Computed values

surface dissociation step CH₃CHCHC* + * → CH₂CHCHC* + H* on Al/Ru-terminated RuAl(110) by r2SCAN+rVV10//rev-vdW-DF2 (remark: not checked against measurements; the slab's lower magnetic state isn't used) → reaction energy for separately adsorbed reactants and products -0.18 eV
Ru(C₆H₆) + HF → RuH(C₆H₆)F (gas phase, oxidative addition) by ωB97X-V → Hirshfeld charge of Ru in the first reactant 0.20 e
an intermediate of the gas-phase silylation Ta(N(CH3)2)5 + SiH2Cl2 → Ta(N(CH3)2)4(SiHCl2) + HN(CH3)2, singlet, whose only reacting bonds are the old Ta-N and the new H-N by ωB97X-D3(BJ) → hydrogen–nitrogen distance for the bond that the reaction forms 1.03 Å, bond order (Mayer) of the H–N bond formed on going from reactants to products 0.88
hydroxylated α-Al₂O₃(0001) with a bridging OH density of 15.3 nm⁻², band of the O-H stretch of hydrogen-bonded OH bonded to two Al and Hf (2 modes per cell) at the reacting site before the step O-H* + O-Hf(OH)3* → (O)2Hf(OH)2* + H2O (earlier: HfCl4 binds at O-H and loses Cl as HCl, then H2O replaces the grafted group's Cl with OH, releasing HCl (three times)), simulation cell of 1.4 nm² by rev-vdW-DF2 → mean bond distance of the stretching bonds 0.995 Å
gaseous Ge(NH2)(dmamp), name: amido(1-dimethylamino-2-methyl-2-propoxo)germanium by ωB97X-D3(BJ) → energy of zero-point vibrations 6.198 eV
alpha-quartz GeO₂, Cr(Ge) by HSE06 (remark: this method missed its lab check on levels) → classical energy barrier to non-radiative electron capture by the defect in charge state +1 1.42 eV
P_Ru in a-Ru₅₀Ta₅₀, site average by r²SCAN (remark: not checked against measurements; a learned potential made the glass; only 2 sites gave a value; sites were chosen for an easy hop of the host's atom) → E_bind to an adjacent Ru vacancy (> 0 for attraction) 0.09 eV, vacancy exchange barrier with a neighboring Ru vacancy 0.65 eV
single adatom of W on Ru(0001) with one quarter of its top-layer sites taken by Mg by r2SCAN+rVV10 (remark: this method missed its lab check on metal adatoms; the slab's magnetism may be an artefact; the added element's arrangement is assumed) → ΔE_ads from the free atom (negative = exothermic) -7.251 eV
Aurivillius-phase SrBi2Ta2O9 (Cmc21), Mn on Bi's site by G0W0@r2SCAN + r2SCAN relaxation energies (remark: less sure for a partly filled d or f shell; the host's gap is unsure; a doubtful quasiparticle; not converged with the cell's size; not checked against measurements) → (4+/3+) defect level above the top of the valence band 0.79 eV
clean Ta(110) surface, surface Ta atom (bonded to 10 Ta, and to Cl of the adsorbate; level with the adsorbate-free surface's top heavy atom; one of 5 alike) beside the adsorbed product of the step WCl5 → WCl4* + Cl*, surface coverage 0.81 nm⁻² by r2SCAN+rVV10 (remark: the product may have lower forms) → smallest bond length d(Ta–Ta) 2.76 Å, longest Ta-Ta bond distance 3.28 Å, tantalum–chlorine bond distance to the adsorbate 2.61 Å
amorphous indium gallium zinc oxide with an atomic ratio of In:Ga:Zn = 1:1:2, Zn atom (bonded to 4 O at 1.89 to 2.06 Å), quenched, defect-free, sample ID 8 by HSE06 on r2SCAN geometries (remark: such values missed their lab check; a learned potential made the glass) → ⁶⁷Zn NMR quadrupolar coupling parameter C_Q 27.1 MHz
tetragonal (P42/nmc) Hf0.5Zr0.5O2 with Ba on 6.25% of the cation sites and Nb on 12.5% of the cation sites, stress-free, one quasi-random Hf13Zr13Nb4Ba2O64 cell by r2SCAN+rVV10 (remark: this method missed its lab check; the tetragonal cell is distorted, and is tetragonal only on average) → total energy relative to the ferroelectric orthorhombic phase (Pca21) 4.7 meV per formula unit
the reaction CH3CH2CH2C* → CH3CH2CHC* + H* on Co/Si-terminated CoSi2(110) by harmonic transition-state theory on r2SCAN+rVV10//rev-vdW-DF2 (remark: the same calculation in rev-vdW-DF2 missed its lab check on barriers) → log10(k1/s⁻¹), forward step, T = 200 °C 4.6, log10(k1/s⁻¹), forward step, T = 300 °C 6.0, log10(k1/s⁻¹), forward step, T = 400 °C 7.0, common logarithm of the rate constant of the back reaction in s⁻¹ per site, at 300 °C and unit coverages 9.4
single cobalt adatom at a close-packed step of Ni(100) by r2SCAN+rVV10 → energy change on moving from the terrace to the foot of the step -0.332 eV
alpha-Ga₂O₃ (R3̄c), K(Ga), under the most favourable growth conditions for the dopant, Δμ_K = -2.65 eV and Δμ_Ga = -3.53 eV relative to the elemental phases by r2SCAN with HSE06 band edges (remark: not converged with the cell's size; not checked against measurements) → ΔEf(q = -2) with the Fermi energy at the VBM 10.22 eV
tetragonal (P42/nmc) ZrO2 with Ca on 6.25% of the cation sites and compensating vacancies on 3.12% of the O sites, clamped to the polar phase's (001) plane at 0% biaxial strain, in its own lowest orientation, one quasi-random Zr30Ca2O62 cell by PBEsol (remark: the same calculation in r2SCAN+rVV10 missed its lab check; the polar phase is strongly distorted; the tetragonal cell is distorted, and is tetragonal only on average) → ΔE relative to the polar Pca2_1 film -9.2 meV per formula unit
the gas-phase protolysis MoH(NH2)Cp2 + NH3 → Mo(NH2)2Cp2 + H2 by ωB97M-V//ωB97X-D3(BJ) (remark: this method missed its lab check on transition metals' reaction enthalpies) → ΔHr(T = 298 K) 60.2 kJ mol⁻¹, ΔG of reaction at 100 °C and 1 bar 75.8 kJ mol⁻¹, ΔG of reaction at 200 °C and 1 bar 79.5 kJ mol⁻¹, ΔG of reaction at 300 °C and 1 bar 82.8 kJ mol⁻¹, ΔG of reaction at 400 °C and 1 bar 85.8 kJ mol⁻¹
amorphous Ga-Zn-O with Ga:Zn = 1:1, O atom (neighbours Ga at 1.84 Å (which has 4 O), Ga at 1.87 Å (4 O), Zn at 1.95 Å (4 O)), defect-free quenched configuration #2, spectral broadening 1 eV, measured ZnO peak used as the energy calibration standard by LAK with a full core hole on r2SCAN geometries (remark: not checked against measurements; a learned potential made the glass) → X-ray absorption cross-section σ at O K-edge peak 1 of 2 1.22 Mb, X-ray absorption cross-section σ at the 2nd of 2 O K-edge peaks 0.90 Mb
NaCl-type GaN with 8.33% Li and 16.7% Hf substitution on the cation sublattice, zero stress, one Ga₃₆Hf₈Li₄N₄₈ special quasirandom structure (SQS) by r2SCAN+rVV10 → effective coordination number of Ga 5.6, mean bond length at Ga sites 2.106 Å, effective coordination number of Li 5.7, mean bond length at Li sites 2.236 Å, effective coordination number of Hf 5.8, mean bond length at Hf sites 2.166 Å
amorphous In-Ga-Zn oxide (In:Ga:Zn = 1:3:6), Ga atom (bonded to 4 O at 1.83 to 1.93 Å), defect-free, quenched sample 6 by HSE06 on r2SCAN geometries (remark: such values missed their lab check; a learned potential made the glass) → quadrupole interaction constant C_Q of the ⁷¹Ga nucleus 14.8 MHz
F-43m InAs host with phosphorus incorporated at 3.12% of the arsenic lattice positions (5.6×10²⁰ cm⁻³), periodically repeated neutral impurity, at the pure host's r2SCAN+rVV10 lattice constants, SOC not included by LAK on r2SCAN geometries (remark: the same calculation in HSE06 missed its lab check) → computed dopant-induced band-gap change ΔEg between host-derived band edges 0.009 eV
amorphous SiO₂ surface carrying 4.1 × 10¹⁴ OH/cm², band of the Si-O stretch of OH bonded to Si (mixed with the motion of the slab's own bonds; bend of OH bonded to Si; one mode per cell) at the reacting site after the step O-H* + SiHCl3 → O-SiHCl2* + HCl, simulation cell of 1.5 nm² by r2SCAN+rVV10 (remark: one small patch, and a learned potential made the glass; the product may have lower forms; less sure, as it couples to atoms that were held) → contrib. of named motion to band 61 %
O_N at an interfacial N dangling bond with Al2Ga back-bonds in Si₃N₄ on the polar faces of Al₀.₂₅Ga₀.₇₅N, 1.0 Å deep in Al₀.₂₅Ga₀.₇₅N, interface 2, N-face (0001̄) Al₀.₂₅Ga₀.₇₅N/Si₃N₄ by r²SCAN (remark: one site in one model; not checked against measurements) → passivation energy relative to molecular O₂ and N₂, EF at Al₀.₂₅Ga₀.₇₅N mid-gap, negative when exothermic -4.18 eV
GaN (P6₃mc), (101̄0) cleavage through a layer of interstitial H, wurtzite phase, H areal density 3.02 nm⁻², i.e. 1 per 2 in-plane primitive cells, no net charge, cleavage between atomic layers separated by 1.84 Å, mixed Ga/N termination on each side by r²SCAN → rigid-body separation energy E_sep at a crack opening of 0.25 Å 0.364 J/m2, rigid-body separation energy E_sep at a crack opening of 0.45 Å 0.893 J/m2, rigid-body separation energy E_sep at a crack opening of 0.65 Å 1.432 J/m2, rigid-body separation energy E_sep at a crack opening of 0.9 Å 2.010 J/m2, rigid-body separation energy E_sep at a crack opening of 1.4 Å 2.684 J/m2, rigid-body separation energy E_sep at a crack opening of 2.2 Å 3.021 J/m2